DFT results

Nb on Hf's site next to interstitial F in monoclinic HfO2 (P21/c) (charge -1, spin 1/2, about C1 symmetry, nucleus: Nb with 7 O at 2.02 to 2.35 Å and 1 F at 2.50 Å, part of the defect and with the most spin) was studied in PBEsol on HSE06 geometries (remark: transition-metal guests' couplings missed their lab check; much of the isotropic part may be the PAW potential's error; the PAW potential put a test molecule's isotropic part far off; the orbital term is left out, and may be large), where its isotropic hyperfine parameter a(⁹³Nb) equals -172 MHz.
Within DFT-r2SCAN, the S-Zr pair (S(O)–Zr(Si)) in alpha-quartz silicon(IV) oxide (P3_221) (ground-state configuration in each charge state) (remark: the supercell may bias an open shell's anisotropy; not checked against measurements) is found to have an algebraically smallest eigenvalue of Pij, the elastic dipole tensor, in the +1 charge state with EF at the valence-band edge (positive if the crystal expands) of -0.6 eV, a middle of the three eigenvalues of the elastic dipole P, charge state q = +1, Fermi level pinned at the VBM, P > 0 for expansion of 4.9 eV and a highest elastic dipole principal value for the defect with charge +1, Fermi level at the top of the valence band (expansion positive) of 14.5 eV.
Within DFT-r2SCAN, a B interstitial in elemental ruthenium (P6_3/mmc) (96 atoms in the defect-free supercell) is found to have a largest principal component of the elastic dipole tensor P of 19.6 eV.
Within DD-r2SCAN + one-dimensional multiphonon theory with HSE06 coupling, vanadium on the Ge site in argutite (germanium(IV) oxide) (net spin moment: 0 μB for charge +1, 1 μB for charge 0) (remark: other routes probably dominate; such values missed their lab check badly, and real capture can be far faster) is found to have a direct non-radiative multiphonon capture cross-section for holes at 300 K, defect initially in charge state 0 of 4.1e-20 cm².
Within ωB97M-V/SMD//B3LYP-D4, HF2⁻-mediated Si–N bond scission in the SiCN model cluster Si(OH)3-N(CH3)SiH3 in water (3 added explicit waters, c(etchant) = 1 mol/L, along the associative path) (remark: this method missed its lab check) is found to have a ΔG of the reactant complex vs. separated reactants (25 °C) of 6.3 kJ/mol, a ΔG‡(TS1) vs. separated reactants (Si–F formation, 25 °C) of 50.9 kJ/mol, a G_rel of the intermediate (adduct, 25 °C, separated reactants as reference) of -12.0 kJ/mol, a Gibbs free energy of TS2 (Si–N bond cleavage) relative to the separated reactants at 25 °C of -10.8 kJ/mol and a relative free energy of the product complex (PC) at 25 °C, with the sum of the isolated reactants set to zero of -37.3 kJ/mol.
Within DFT-r2SCAN, an In atom (with a share of the trapped electrons; neighbours O at 2.10, 2.15, 2.20 and 2.30 Å; nearest metal In at 2.84 Å; 2.21 Å from the defect) at an O vacancy holding one H (charge -1; as H on metal; the missing O was bonded to 1 In, 1 Ga and 1 Zn; nearest metals Zn at 1.9 Å, Ga at 1.9 Å, In at 2.2 Å, Ga at 3.2 Å and In at 3.7 Å) in amorphous 3:2:1 indium-gallium-zinc oxide (remark: a learned potential made the glass; metals trap two of the electrons, and in HSE06 such forms are almost never as stable as charge +1) is found to have an increase in s-electron count within the atomic sphere relative to the same atom without the defect of 0.12.
The band of the Al-N stretch of NH bonded to Al and Hf (one mode per cell) at the reacting site after the step N-H* + Hf(NMe2)4 → N-Hf(NMe2)3* + HNMe2 on NH2/H-terminated AlN(10-10) (one NH2 on each surface Al, one H on each surface N) (0.9 nm² per periodic cell) was studied in DFT-PBEsol (remark: not checked against measurements; the product may have lower forms; rough, from few k-points), where its IIR per cell (in-plane, x + y) equals 150 km/mol.
Zr in place of one Co atom 0.9 Å below the Co/Si-terminated CoSi(100) surface (Zr relaxes off the site) was studied in rev-vdW-DF2 (remark: this method missed its lab check on pure metals; the clean slab may be magnetic; run without spin, though it may be magnetic; a host atom moved far off its site), where its incorporation energy of Zr in place of Co with respect to crystalline Zr and ferromagnetic crystalline Co equals -0.24 eV.
Within PBEsol + Landauer transport, Ti at the Σ = 9 (221)[1-10] symmetric tilt grain boundary in fcc Ir (Ir-site substitution, solute areal density 1.13 nm⁻²) (remark: the same calculation in r2SCAN missed its lab check on pure metals' clean boundaries; may not be converged) is found to have a solute contribution to the specific grain boundary resistance of 0.068 fΩ m², an area-specific resistance of 0.678 fΩ m², a mean electron reflection probability of 57.3 % and an areal Landauer conductance of 0.8445 ×10¹⁵ S/m².
A Ga atom (bonded to 4 O; 3.94 Å from the defect) (the higher in shift of 2 such) at an O vacancy (charge +2; the missing O was bonded to 3 Ga; nearest metals Ga at 2.1 Å, Ga at 2.6 Å, Ga at 2.7 Å, Ga at 2.9 Å and Ga at 3.8 Å) in a-GaZnO (Ga:Zn = 5:1) was studied in DFT-r2SCAN (remark: not checked against measurements; a learned potential made the glass; includes a lasting rearrangement of the glass; without the cell's charged background, about 0.2 eV higher per unit of positive charge; with the core hole its sign may differ), where its initial-state Ga 1s core-level binding energy shift relative to the Ga average in the defect-free film equals 0.44 eV and its initial-state contribution to the Ga 1s binding energy shift, referenced to the same atom with no defect present equals 0.09 eV.
Within LC-ωPBE-D3(BJ)/SMD//B3LYP-D4 with no outer waters, the reaction of [Hf(OH)6]²⁻ with C4H6O5 in water to give [Hf(C4H3O5)(OH)3]²⁻ plus 3 H2O (ligand, in any protonation state: L-malate) (remark: not checked against measurements, and ωB97M-V/SMD's mean absolute error on binding constants is 9.3 log units) is found to have a log K at 25 °C of 25.8.
a single Mg adatom on bare β-Mo2N(001) (unreacted with the surface) was studied in r2SCAN+rVV10 (remark: this method missed its lab check; the slab's magnetism may be an artefact), where its atomic binding energy to the surface, referenced to the atom in vacuum (positive if bound) equals 1.86 eV.
Within one-shot HSE06 on r2SCAN+rVV10 orbitals and geometries, a slab model of the orthorhombic Pca21 Hf0.5Zr0.5O2 (101) surface (free-standing, 8 cation layers) (polarization along c, alternating Hf and Zr planes, 3 O replaced by NH per 37 Å² cell on each surface) (remark: not checked against measurements; it may have no barrier to the lower form; sensitive to the arrangement of H; only metastable; the k-mesh can miss a band edge) is found to have an ionization energy at the positive polar face of 4.35 eV, an electron affinity χ of the positively poled surface of 0.74 eV and a theoretical bandgap (counting any surface states) of 3.62 eV.
Within DFT-HSE06, the C-S pair (C(O)–S(O)) in β-gallium sesquioxide (+1 charge state, spin-1/2, at O sites with 3 and 3 Ga neighbors at average distances of 1.91 and 1.91 Å respectively, near-C1 symmetry) (remark: this charge is never the stable one) is found to have a total spin population on the C atoms of 0.65 electrons, a total spin population on the Ga atoms of 0.09 electrons, a total spin population on the O atoms of 0.14 electrons and a total spin population on the S atoms of 0.11 electrons.
A surface Ta atom (bonded to H and 5 N; 0.6 Å below the adsorbate-free surface's top heavy atom; one of 3 alike) beside intact adsorbed trisilylamine on clean, distorted cubic TaN(100) surface (0.65 nm⁻² coverage) was studied in PBEsol ΔSCF on r2SCAN+rVV10 geometries (remark: its lab check passed, but had no case like this; the thin slab distorts; the surface is metastable, as it has a lower form; the slab is probably too thin, so it may be 0.4 eV off; at best metastable, as a reacted form is lower; a bond of the surface opens), where its Ta 4f7/2 relative binding energy (substrate line set to zero) equals -0.36 eV.
P on the Se site in 2H-tungsten(IV) selenide (2H polytype, at the measured lattice, charge -1, C3v symmetry, local vibrational mode: the highest of 2) was studied in DFT-PBEsol, where its wave number within the harmonic approximation equals 373 cm^-1.
Within LAK on r2SCAN geometries, an O atom (bonded to 3 Ga; 3.69 Å from the defect) at an O vacancy with one H 3.4 Å away (charge +1; as H on metal; the missing O was bonded to 1 In and 3 Ga; the metals nearest to the vacant site are Ga at 1.8 Å, Ga at 2.0 Å, Ga at 2.2 Å, In at 2.7 Å and Ga at 3.3 Å) in amorphous In-Ga oxide (In:Ga = 1:2) (remark: such values missed their lab check; a learned potential made the glass) is found to have a ¹⁷O C_Q of 4.98 MHz.
polar orthorhombic (Pca21) ZrO2 with Y on 6.25% of the cation sites and Cl on 3.12% of the anion sites (stress-free, one quasi-random Zr30Y2O62Cl2 cell, single domain, axis 1 the long one and 3 along the polarization as counted from fluorite) was studied in DFT-PBEsol (remark: not checked against measurements), where its elastic constant C44 equals 75 GPa, its elastic constant C55 equals 79 GPa and its elastic constant C66 equals 109 GPa.
[WO(H2PO4)(OH)2(H2O)2] in water (distorted octahedral, doublet, ligand bound by 1 phosphoryl O, protonated at phosphoryl O ×2; ligand, in any protonation state: phosphate) was studied in ωB97M-V/SMD//B3LYP-D4 with no outer waters, where its bond order (Wiberg) between W and the ligand phosphoryl O equals 0.49, its WBI(W–O_oxo) equals 1.81, its lowest W–OH Wiberg bond index equals 0.72, its largest W–O(hydroxo) Wiberg bond index equals 0.76, its lowest W–OH2 Wiberg bond index equals 0.22 and its max. WBI(W–OH2) equals 0.33.
Within LAK on r2SCAN geometries, a Ga atom (bonded to 4 O; 2.81 Å from the defect) at an O vacancy (charge 0; the missing O was bonded to 3 Ga; nearest metals Ga at 1.4 Å, Ga at 1.5 Å, Ga at 2.8 Å, Ga at 3.4 Å and Ga at 3.6 Å) in a-GaZnO (Ga:Zn = 2:1) (remark: such values missed their lab check; a learned potential made the glass; includes a lasting rearrangement of the glass) is found to have a ⁷¹Ga C_Q of 17.0 MHz.
An O atom (bonded to 2 In and 1 Ga; 3.25 Å from the defect) at an O vacancy (charge +2; the missing O was bonded to 3 In; nearest metals In at 2.3 Å, In at 2.6 Å, Ga at 2.9 Å, In at 3.3 Å and Ga at 3.4 Å) in a-InGaO (In:Ga = 2:1) was studied in HSE06 on r2SCAN geometries (remark: such values missed their lab check; a learned potential made the glass; the sign means little, as η is near 1), where its ¹⁷O C_Q equals 5.38 MHz.
Within DD-PBE0 on HSE06 geometries, Ir on the Zr site in monoclinic zirconium(IV) oxide (P2_1/c) (charge +2, spin 3/2, about C1 symmetry, nucleus: Zr with 7 O at 2.04 to 2.25 Å, 3.23 Å from the atom with the most spin) (remark: hardly checked against measurements for such a metal; the isotropic part lacks core polarization) is found to have an axial hyperfine parameter b of ⁹¹Zr (defined by A∥ = a + 2b) of -1.05 MHz.
a lone Zn ad-atom on Ta(100) was studied in DFT-PBEsol (remark: the same calculation in r2SCAN+rVV10 missed its lab check on metal adatoms), where its E_ads (vs. isolated atom, negative = bound) equals -1.807 eV.
An O atom (neighbours Zn at 2.03 Å (which has 5 O), In at 2.09 Å (3 O), In at 2.11 Å (5 O), Zn at 2.14 Å (4 O); 2.93 Å from the defect) at an O vacancy (charge 0; the missing O was bonded to 3 In and 1 Zn; nearest metals In at 1.2 Å, Zn at 2.1 Å, In at 2.3 Å, In at 3.1 Å and In at 3.2 Å) in a-InZnO (In:Zn = 1:2) (1 eV broadening, energies calibrated against the measured ZnO peak) was studied in LAK with a full core hole on r2SCAN geometries (remark: such values missed their lab check; a learned potential made the glass; the structure isn't a minimum in HSE06), where its X-ray absorption onset E_onset at the O K edge (0.25 Mb criterion) equals 531.28 eV, its spectral centroid Ec of the oxygen K-edge absorption in the range 528 to 548 eV equals 538.56 eV, its energy of the 1st of 2 peaks in the oxygen K-edge X-ray absorption spectrum equals 535.6 eV and its O K-edge NEXAFS peak energy (2nd peak out of 2) equals 544.9 eV.